DFT results

Ta₃Co₇RuAl in P3m1
functional: DFT (LDA)
remark: doubtful: it includes the strain energy of another functional's geometry
E_form: -0.25 eV/atom

SrMoS₄ in I4₁/amd
functional: DFT-PBEsol
E_form: -0.96 eV/atom

Sc₆Ni₂Ga₃Sn in I4mm
functional: DFT-PBEsol
E_form: -0.59 eV/atom

Ca₃CoC₄ in C2/m
functional: DFT-r2SCAN
E_form: -0.20 eV/atom